gas-phase ion-pair formation e⁻ + SiCl2(OSiMe3) → SiCl(OSiMe3)⁺ + Cl⁻ + e⁻ by ωB97M-V//ωB97X-D3(BJ) (remark: not checked against measurements) → 0 K thermochemical threshold energy 7.82 eV
the gas-phase dissociative electron attachment e⁻ + Ru(allyl)I(CO)2 → RuI(CO)2 + allyl⁻ by PBE0-D3(BJ)//ωB97X-D3(BJ) (remark: not checked against measurements) → 0 K thermochemical threshold energy 1.97 eV
the gas-phase ion-pair formation e⁻ + ScH(NHMe)2 → Sc(NHMe)2⁺ + H⁻ + e⁻ by PBE0-D3(BJ)//ωB97X-D3(BJ) (remark: not checked against measurements) → 0 K thermochemical threshold energy 7.92 eV
the gas-phase dissociative ionization e⁻ + SnH2 → SnH + H⁺ + 2 e⁻ by B2GP-PLYP-D3(BJ)//ωB97X-D3(BJ) (remark: not checked against measurements) → 0 K thermochemical threshold energy 16.07 eV
the gas-phase ion-pair formation e⁻ + SnMe3(SiCl3) → SnMe2(SiCl3)⁺ + CH3⁻ + e⁻ by PBE0-D3(BJ)//ωB97X-D3(BJ) (remark: not checked against measurements) → 0 K thermochemical threshold energy 9.68 eV
WF2⁺ formation from gas-phase WHF2 (e⁻ + WHF2 → WF2⁺ + H + 2e⁻) by CCSD(T)//ωB97X-D3(BJ) (remark: not checked against measurements; a ground state's spin is unsure) → 0 K thermochemical threshold energy 11.05 eV
gas-phase dissociative ionization e⁻ + Si(allyl)(OMe)3 → Si(allyl)(OMe)2⁺ (rearranged) + OCH3 + 2 e⁻ by ωB97M-V//ωB97X-D3(BJ) (remark: not checked against measurements) → 0 K thermochemical threshold energy 11.03 eV
the gas-phase dissociative ionization e⁻ + RuCl3(NH2) → RuCl3⁺ + NH2 + 2 e⁻ by ωB97M-V//ωB97X-D3(BJ) (remark: not checked against measurements) → 0 K thermochemical threshold energy 12.16 eV
MoF5⁺ formation from gas-phase MoHF5 (e⁻ + MoHF5 → MoF5⁺ + H + 2e⁻) by PBE0-D3(BJ)//ωB97X-D3(BJ) (remark: not checked against measurements) → 0 K thermochemical threshold energy 11.14 eV
electron-impact cracking of NiBr(NH2) gas to NiBr⁺ + NH2 + 2e⁻ by B2GP-PLYP-D3(BJ)//ωB97X-D3(BJ) (remark: not checked against measurements; a ground state's spin is unsure) → 0 K thermochemical threshold energy 12.05 eV
reaction AlCl3(OH2)(g) + e⁻ → AlCl3(g) + H2O⁺(g) + 2e⁻ by CCSD(T)//ωB97X-D3(BJ) (remark: not checked against measurements) → 0 K thermochemical threshold energy 13.65 eV
the gas-phase dissociative electron attachment e⁻ + BF3(OH2) → BF3⁻ + H2O by PBE0-D3(BJ)//ωB97X-D3(BJ) (remark: not checked against measurements) → 0 K thermochemical threshold energy 0.76 eV
the gas-phase dissociative electron attachment e⁻ + SnClBr2 → SnBr2 + Cl⁻ by PBE0-D3(BJ)//ωB97X-D3(BJ) (remark: not checked against measurements) → 0 K thermochemical threshold energy -1.51 eV
gas-phase dissociative ionization e⁻ + ZrCl3(NMe2) → ZrCl3⁺ + NMe2 + 2 e⁻ by B2GP-PLYP-D3(BJ)//ωB97X-D3(BJ) (remark: not checked against measurements) → 0 K thermochemical threshold energy 11.83 eV
gas-phase dissociative ionization e⁻ + tBuSH → (CH3)2CSH⁺ + CH3 + 2 e⁻, parent molecule: tert-butanethiol by CCSD(T)//ωB97X-D3(BJ) (remark: not checked against measurements) → 0 K thermochemical threshold energy 10.01 eV
gas-phase ion-pair formation e⁻ + EtCHO → CH2CH2CHO⁺ (much stretched) + H⁻ + e⁻, parent molecule: propanal by PBE0-D3(BJ)//ωB97X-D3(BJ) (remark: not checked against measurements; DFT may falsely share the charge between the ion's pieces) → 0 K thermochemical threshold energy 11.82 eV
gas-phase dissociative electron attachment e⁻ + GeH2(PMe3) → GeH2⁻ + PMe3 by ωB97M-V//ωB97X-D3(BJ) (remark: not checked against measurements) → 0 K thermochemical threshold energy 0.36 eV
the gas-phase dissociative electron attachment e⁻ + AlCpMe2 → AlCpMe + CH3⁻ by PBE0-D3(BJ)//ωB97X-D3(BJ) (remark: not checked against measurements) → 0 K thermochemical threshold energy 3.23 eV
electron-induced dipolar dissociation of gaseous SnO(OH) into SnO⁺ and OH⁻ by B2GP-PLYP-D3(BJ)//ωB97X-D3(BJ) (remark: not checked against measurements) → 0 K thermochemical threshold energy 9.71 eV
dissociative electron attachment to gas-phase GaCl(OH) yielding Cl⁻ and Ga(OH) by r²SCAN-D4//ωB97X-D3(BJ) (remark: not checked against measurements) → 0 K thermochemical threshold energy -1.21 eV
gas-phase dissociative electron attachment e⁻ + ZnCl(OiPr) → Zn(OiPr) + Cl⁻ by r²SCAN-D4//ωB97X-D3(BJ) (remark: not checked against measurements) → 0 K thermochemical threshold energy 0.87 eV
ionizing collision of an electron with a free GeCl3Br molecule producing GeCl2Br + Cl⁺ + 2e by CCSD(T)//ωB97X-D3(BJ) (remark: not checked against measurements) → 0 K thermochemical threshold energy 16.68 eV
electron-impact cracking of SiCl3(NSi2H6) gas to SiCl3⁺ + NSi2H6 + 2e⁻ by PBE0-D3(BJ)//ωB97X-D3(BJ) (remark: not checked against measurements) → 0 K thermochemical threshold energy 12.70 eV
HfF3(C2H4)⁺ formation from gas-phase HfF4(C2H4) (e⁻ + HfF4(C2H4) → HfF3(C2H4)⁺ + F + 2e⁻) by PBE0-D3(BJ)//ωB97X-D3(BJ) (remark: not checked against measurements) → 0 K thermochemical threshold energy 13.05 eV